First-principles data

According to r2SCAN+D3(BJ), N2S3O in Cc has a shortest bond length from N to its first coordination sphere of 1.563 Å and a largest N–ligand distance in the first coordination shell of 1.636 Å. At the r²SCAN level, baddeleyite-type NbNO in P21/c shows a shortest bond length from N to its first coordination sphere of 2.045 Å and a largest N–ligand distance in the first coordination shell of 2.203 Å.